Computed values

Crystal; Symmetry; Case; experimental value; Method; Remark; Work function [eV]
MoSi; P213; (001) surface, 4.8 Å film; -; optB86b-vdW; -; 4.8
(010) FeB-type SiTi surface; Pnma, No. 62; film 7.3 angstroms in thickness; -; DFT-PBE; -; 3.9
(110) HfN2Zr surface; P4/mmm, No. 123; film 6.9 angstroms in thickness; -; DFT-PBEsol; -; 2.3
SSeV; P63mc, No. 186; 2D sheet, thickness of 3 layers; -; DFT (LDA); doubtful; 5.6
RuNiGe2; P21; (001) surface, 9.5 Å film; -; DFT-r2SCAN; -; 4.5
(11-20) hexagonal MoP surface; -; film 6.4 angstroms in thickness; -; DFT-PBE; -; 4.4
(101) Ni2S2Tl surface; I4/mmm, No. 139; film 10.7 angstroms in thickness; -; DFT-PBEsol; -; 4.9
(100) CuSi2Zr surface; P4/nmm, No. 129; film 7.4 angstroms in thickness; -; WC; -; 4.2
Pt2S2SeTe; P3m1, No. 156; 2D sheet, thickness of 2 layers; -; DFT (LDA); doubtful; 5.5
(0001) NiSi2 surface; P-3m1, No. 164; film 15.9 angstroms in thickness; NiSi2 (Fm-3m): work function 5.03 eV; DFT-PBEsol; -; 5.4
(11-20) CGeSi2 surface; R3m, No. 160; film 5.3 angstroms in thickness; -; DFT-PBE; -; 5.0
B2 CoFe; Pm-3m; (110) surface, 16.1 Å film; -; DFT-r2SCAN; -; 4.9